{"formula": "wurtzite ZnO", "sg": "P63mc", "case": "Ge on Zn's site, in the growth that favours it most", "xc": "r2SCAN with HSE06 band edges", "remark": "further charges may be stable", "formation energy (charge +1, Fermi level at VBM) [eV]": -1.66, "formation energy (charge 0, Fermi level at VBM) [eV]": 0.83}
{"formula": "orthorhombic Ba3AlF9 (barium aluminum fluoride)", "sg": "Pnma", "case": "substitutional La impurity at the Ba site, 4c site at fractional coordinates (0.05, 0.25, 0.1), growth optimized for forming this defect", "xc": "r2SCAN with HSE06 band edges", "remark": "further charges may be stable", "formation energy (charge +1, Fermi level at VBM) [eV]": -5.94, "formation energy (charge -3, Fermi level at VBM) [eV]": 27.20}
{"formula": "tetragonal ordered GaSb0.75As0.25", "sg": "I-42m", "case": "substitutional Mn impurity at the Ga site, growth conditions giving the lowest defect formation energy", "xc": "r2SCAN+rVV10 with HSE06 band edges", "formation energy (charge 0, Fermi level at VBM) [eV]": 0.85, "formation energy (charge -1, Fermi level at VBM) [eV]": 1.05}
{"formula": "SrCaNF", "sg": "R3m", "case": "N on F's site, in the growth that favours it most", "xc": "r2SCAN with HSE06 band edges", "remark": "further charges may be stable", "formation energy (charge -1, Fermi level at VBM) [eV]": 2.46, "formation energy (charge -2, Fermi level at VBM) [eV]": 3.75}
{"formula": "tetragonal lanthanum vanadate", "case": "substitutional Si impurity at the vanadium site, growth conditions giving the lowest defect formation energy", "xc": "r2SCAN with HSE06 band edges", "remark": "further charges may be stable", "formation energy (charge 0, Fermi level at VBM) [eV]": 1.58, "formation energy (charge -1, Fermi level at VBM) [eV]": 3.17}
{"formula": "orthorhombic bismuth triborate", "sg": "Pca2_1", "case": "substitutional Gd impurity at the Bi site, growth conditions giving the lowest defect formation energy", "xc": "r2SCAN with HSE06 band edges", "remark": "further charges may be stable", "formation energy (charge 0, Fermi level at VBM) [eV]": 0.11}
{"formula": "tetragonal Zr3GeO8", "sg": "I-42m", "case": "substitutional Sb impurity at the Ge site, growth conditions giving the lowest defect formation energy", "xc": "r2SCAN with HSE06 band edges", "formation energy (charge +1, Fermi level at VBM) [eV]": -2.12, "formation energy (charge 0, Fermi level at VBM) [eV]": 2.08, "formation energy (charge -1, Fermi level at VBM) [eV]": 5.89}
{"formula": "B-tantalum pentoxide", "case": "interstitial Cr atom, growth conditions giving the lowest defect formation energy", "xc": "r2SCAN with HSE06 band edges", "formation energy (charge +4, Fermi level at VBM) [eV]": -11.93, "formation energy (charge +3, Fermi level at VBM) [eV]": -10.55, "formation energy (charge +2, Fermi level at VBM) [eV]": -6.64, "formation energy (charge +1, Fermi level at VBM) [eV]": -2.61, "formation energy (charge 0, Fermi level at VBM) [eV]": 1.68}